DFT results

* (0001)-oriented α-quartz (SiO2) with surface fluorine at an areal density of 9.7 atoms/nm², etch step (*O)2SiF2 + CF2(g) → (*O)SiF2-CF2-*O (CF2 inserting into the Si-O back bond), 1.44 nm² surface cell: HSE06-D3(BJ)//r²SCAN+rVV10 with a CCSD(T) cluster correction (remark: not checked against measurements) pre-reaction adsorption energy (negative = favorable) -0.18 eV, product energy relative to the separated reactants -0.24 eV
* Si(100)-(2×1):Cl with one Cl on each dimer atom, etch step (*Si)2SiCl2 + H(g) → (*Si)SiHCl2 + *Si• (H• breaking the Si-Si back bond; once the site has reacted with 1 Cl2), 1.18 nm² surface cell: rev-vdW-DF2//r²SCAN+rVV10 (remark: not checked against measurements; includes the strain of a crowded layer) pre-reaction adsorption energy, negative for a bound state -0.09 eV, reaction energy relative to the separated reactants -2.33 eV
* Si0.5Ge0.5(100)-(2×1), with one H on each dimer atom, etch step (*Si)SiF3 + HF(g) → *SiH + SiF4(g) (HF breaking the last Si-Si back bond; once the site has reacted with 2 HF), at a site where one Si atom starts bonded to F at 1.58, F at 1.59, F at 1.59, Si at 2.33 Å, 1.22 nm² cell: ωB97M-V//r²SCAN+rVV10 with a CCSD(T) cluster correction (remark: not checked against measurements; one random arrangement of the alloy) pre-reaction adsorption energy, negative for a bound state -0.28 eV, ΔE_rxn (separated reactants → separated products) -1.58 eV, reaction energy from the separated reactants to the adsorbed products, before desorption -1.86 eV, reaction energy of the product desorption step 0.28 eV
* β-Si3N4(0001) with 6.0 × 10^14 cm⁻² NH2 and 6.0 × 10^14 cm⁻² NH, etch step (*N)2(*NH)SiF + H2(g) → (*N)2SiHF···*NH2 (H2 adding across the Si-N back bond (to *NH)), 1.50 nm² surface cell: HSE06-D3(BJ)//r²SCAN+rVV10 (remark: not checked against measurements) pre-reaction adsorption energy, negative for a bound state -0.06 eV, reaction energy relative to the separated reactants 1.65 eV